1. LiHAlPO5 (space group P-1), substitutional Sb impurity at the P site, site fraction 1/4: PBEsol substitution energy 5.4 eV
2. Be4CoAl (space group F-43m), neutral Be-on-Al antisite, 48-atom cell: TM calculated widest gap near the Fermi level 0.455 eV, calculated gap between filled and empty levels 0.000 eV
3. Li2Cs2SiO4 (space group P-1): PBEsol (remark: doubtful) hole mass (harmonic mean over directions) 3.384 m_e
4. Rb2GeAs2 (space group Ibam), neutral Rb vacancy, 30-atom cell: r²SCAN (remark: doubtful: the moment doesn't fit the electron count, so bands are partly filled on this k-mesh) calculated widest gap near the Fermi level 1.166 eV, calculated gap between filled and empty levels 0.000 eV
5. GaInK2Te4 (space group I-4): PBEsol+D3(BJ) (remark: doubtful: it relaxed to a cell whose proportions differ from the given one's by over 8%) formation energy -0.6 eV/atom
6. Sn4S6SeTe (space group R3m), neutral missing S atom (site 2 of 2), 24-atom simulation cell: r²SCAN mean outward shift of the defect site's first shell of neighbours 0.080 Å, largest shift of a host atom 0.570 Å
7. HgTeSe2 (space group C2/m), 2D sheet, 2 layers thick: LDA ionization potential 5.0 eV
8. Y9In3O2 (space group P-3m1), neutral Y vacancy (14-fold site), 28-atom cell: HSE06 density of states within about 0.4 eV of the Fermi level 0.681 states/eV per atom